{"compound": "KBiO2", "space_group": "C2/c", "method": "DFT-PBEsol", "theoretical band gap [eV]": 1.69}
{"compound": "WTiO4", "space_group": "P21, no. 4", "method": "HISS+SOC", "theoretical band gap [eV]": 0.48}